Simulation summary

Crystal; Symmetry; Functional; Remark; Density of states within about 0.2 eV of the Fermi level [states/eV per atom]; Spin polarisation near the Fermi level [%]; Largest spin moment on one atom [μB]
CuMn2Se4; C2/m; LDA; doubtful: the result may owe much to the strain of another method's geometry; 0.719; -5.80; 3.251